Crystal	Symmetry	Functional	Relative energy E_rel (reference: Pna21 structure) [meV atom⁻¹]
cadmium titanate	#26	GGA-PBEsol	0.13